First-principles data

Task: estimate the transition-state theory on r2SCAN+rVV10 (no better than guessing on published processes) result for the initial uptake of (diisopropylamino)silane after the inhibitor (dimethylamino)trimethylsilane (100 Pa; a full layer wherever it stays) on bare W(110) versus amorphous Si$_3$N$_4$ with 4.3 NH$_2$ and 4.3 NH per nm² (partial pressure of the precursor: 10 Pa) (remark: this method missed its lab check on sticking probabilities; first steps on ideal surfaces, not a film's selectivity; one patch of a glass that a learned potential made; the slab has a lower form; this approach missed its lab check on selectivity; uptake on Si3N4 may be too low; uptake on W(110) may be too high).
Answer: decadic logarithm of the uptake rate ratio r(W(110))/r(Si$_3$N$_4$) at 150 °C 12.6, decadic logarithm of the uptake rate ratio r(W(110))/r(Si$_3$N$_4$) at 250 °C 11.4 and decadic logarithm of the uptake rate ratio r(W(110))/r(Si$_3$N$_4$) at 350 °C 10.6